{"formula": "potassium lanthanum sulfide (KLaS2)", "sg": "#194", "xc": "DFT (LDA)", "elastic constant C33 [GPa]": 65.28, "elastic constant C44 [GPa]": 22.57, "Poisson's ratio (Hill average)": 0.265, "longitudinal speed of sound in a polycrystal [km/s]": 4.589, "transverse speed of sound in a polycrystal [km/s]": 2.595, "elastic Debye temperature [K]": 285.5}
{"formula": "lanthanum trialuminide (LaAl3)", "sg": "#166", "xc": "DFT (PBEsol)", "density of states within about 0.4 eV of the Fermi level [states/eV per atom]": 0.401}
{"formula": "PtN2O2", "sg": "#166", "case": "at 2 GPa", "xc": "HSE06+D3", "calculated band gap [eV]": 3.40}
{"formula": "SnGeMnTe4", "sg": "#8", "xc": "rev-vdW-DF2+SOC", "net moment [μB/atom]": 0.54}